{"formula": "MnNi3Ge2", "sg": "P21/m", "xc": "r2SCAN", "crystal density [g/cc]": 8.29, "E_compound − E_competing phases [meV per atom]": 28, "cohesive energy (E_coh) [eV atom⁻¹]": 4.43, "DOS(E_F) [per eV per atom]": 0.51}
{"formula": "Ti2TaC2", "sg": "C2/c", "xc": "r2SCAN", "crystal density [g/cc]": 8.02, "E_compound − E_competing phases [meV per atom]": 71, "cohesive energy (E_coh) [eV atom⁻¹]": 7.32, "DOS(E_F) [per eV per atom]": 0.40}
{"formula": "Sc6Co2Si", "sg": "Immm, No. 71", "xc": "r2SCAN", "crystal density [g/cc]": 4.04, "E_compound − E_competing phases [meV per atom]": 37, "cohesive energy (E_coh) [eV atom⁻¹]": 4.59, "DOS(E_F) [per eV per atom]": 0.45}
{"formula": "SrTi2Sb2O", "sg": "P4/mmm", "xc": "r2SCAN", "crystal density [g/cc]": 5.53, "E_compound − E_competing phases [meV per atom]": -9, "cohesive energy (E_coh) [eV atom⁻¹]": 4.71, "DOS(E_F) [per eV per atom]": 0.10}
{"formula": "SrSc4Pt5", "sg": "P4/mmm, No. 123", "xc": "r2SCAN+rVV10", "crystal density [g/cc]": 11.04, "E_compound − E_competing phases [meV per atom]": 4, "cohesive energy (E_coh) [eV atom⁻¹]": 6.14, "DOS(E_F) [per eV per atom]": 0.48}
{"formula": "V3GaC", "sg": "Cmcm", "xc": "r2SCAN", "crystal density [g/cc]": 6.49, "E_compound − E_competing phases [meV per atom]": 15, "cohesive energy (E_coh) [eV atom⁻¹]": 5.38, "DOS(E_F) [per eV per atom]": 0.54}
{"formula": "TiAl2", "sg": "Pnma, No. 62", "xc": "r2SCAN", "crystal density [g/cc]": 3.56, "cohesive energy (E_coh) [eV atom⁻¹]": 4.39, "DOS(E_F) [per eV per atom]": 0.445, "observed": "TiAl2 (I41/amd): density = 3.512 g/cm³ (X-ray density)"}
{"formula": "Zr3SiC", "sg": "Cmcm, No. 63", "xc": "r2SCAN", "crystal density [g/cc]": 6.04, "E_compound − E_competing phases [meV per atom]": 29, "cohesive energy (E_coh) [eV atom⁻¹]": 6.75, "DOS(E_F) [per eV per atom]": 0.52}
{"formula": "Zr5CuBi3", "sg": "P6_3/mcm, No. 193", "xc": "r2SCAN+rVV10", "crystal density [g/cc]": 9.77, "E_compound − E_competing phases [meV per atom]": -70, "cohesive energy (E_coh) [eV atom⁻¹]": 5.14, "DOS(E_F) [per eV per atom]": 0.49}
{"formula": "AcNi5Si3", "sg": "Cmcm, No. 63", "xc": "r2SCAN", "crystal density [g/cc]": 7.78, "E_compound − E_competing phases [meV per atom]": -51, "cohesive energy (E_coh) [eV atom⁻¹]": 5.19, "DOS(E_F) [per eV per atom]": 0.42}
{"formula": "ZnAlAsSe", "sg": "R3m, No. 160", "xc": "r2SCAN", "crystal density [g/cc]": 4.49, "E_compound − E_competing phases [meV per atom]": 1, "cohesive energy (E_coh) [eV atom⁻¹]": 3.35}
{"formula": "CuZn2AlSe4", "sg": "I-42m, No. 121", "xc": "r2SCAN+rVV10", "crystal density [g/cc]": 5.09, "E_compound − E_competing phases [meV per atom]": 0, "cohesive energy (E_coh) [eV atom⁻¹]": 3.54}
{"formula": "Ca2PI", "sg": "R-3m, No. 166", "xc": "r2SCAN+rVV10", "crystal density [g/cc]": 3.38, "E_compound − E_competing phases [meV per atom]": -67, "cohesive energy (E_coh) [eV atom⁻¹]": 4.00}
{"formula": "CdIn3", "sg": "P6_3/mmc, No. 194", "xc": "r2SCAN", "crystal density [g/cc]": 7.42, "cohesive energy (E_coh) [eV atom⁻¹]": 2.02, "DOS(E_F) [per eV per atom]": 0.44}
{"formula": "Fe5CoGa2", "sg": "Pbam", "xc": "r2SCAN", "crystal density [g/cc]": 8.21, "E_compound − E_competing phases [meV per atom]": 24, "cohesive energy (E_coh) [eV atom⁻¹]": 4.35, "DOS(E_F) [per eV per atom]": 0.37}
{"formula": "Hf4C3O", "sg": "Cmmm, No. 65", "xc": "r2SCAN", "crystal density [g/cc]": 12.94, "E_compound − E_competing phases [meV per atom]": 25, "cohesive energy (E_coh) [eV atom⁻¹]": 7.98, "DOS(E_F) [per eV per atom]": 0.20}
{"formula": "Sc3GeN2", "sg": "P63/mmc", "xc": "r2SCAN", "crystal density [g/cc]": 4.66, "E_compound − E_competing phases [meV per atom]": 47, "cohesive energy (E_coh) [eV atom⁻¹]": 5.96, "DOS(E_F) [per eV per atom]": 0.18}
{"formula": "cubic double perovskite Sr2AlSbO6", "xc": "r2SCAN", "crystal density [g/cc]": 5.94, "E_compound − E_competing phases [meV per atom]": -28, "cohesive energy (E_coh) [eV atom⁻¹]": 5.46}
{"formula": "TaPd", "sg": "P4/nmm", "xc": "r2SCAN", "crystal density [g/cc]": 14.56, "E_compound − E_competing phases [meV per atom]": -10, "cohesive energy (E_coh) [eV atom⁻¹]": 6.40, "DOS(E_F) [per eV per atom]": 0.48}
{"formula": "Ti3Al", "sg": "P63/mmc", "xc": "r2SCAN", "crystal density [g/cc]": 4.28, "E_compound − E_competing phases [meV per atom]": -41, "cohesive energy (E_coh) [eV atom⁻¹]": 4.71, "DOS(E_F) [per eV per atom]": 0.53, "observed": "density = 4.216 g/cm³ (X-ray density)"}
{"formula": "HfZrN2", "sg": "P4/mmm", "xc": "r2SCAN", "crystal density [g/cc]": 10.46, "E_compound − E_competing phases [meV per atom]": 64, "cohesive energy (E_coh) [eV atom⁻¹]": 7.31, "DOS(E_F) [per eV per atom]": 0.31}
{"formula": "Zr3Co", "sg": "Cmcm, No. 63", "xc": "r2SCAN", "crystal density [g/cc]": 6.93, "E_compound − E_competing phases [meV per atom]": 24, "cohesive energy (E_coh) [eV atom⁻¹]": 5.58, "DOS(E_F) [per eV per atom]": 0.99, "observed": "density = 7.07 g/cm³ (PuBr3 (BRe3) type)"}
{"formula": "WMo3Se8", "sg": "P-6m2, No. 187", "xc": "r2SCAN+D4", "crystal density [g/cc]": 7.25, "E_compound − E_competing phases [meV per atom]": 1}
{"formula": "Ti3TaC4", "sg": "Pm-3m", "xc": "r2SCAN", "crystal density [g/cc]": 7.43, "E_compound − E_competing phases [meV per atom]": 0, "cohesive energy (E_coh) [eV atom⁻¹]": 7.52, "DOS(E_F) [per eV per atom]": 0.21}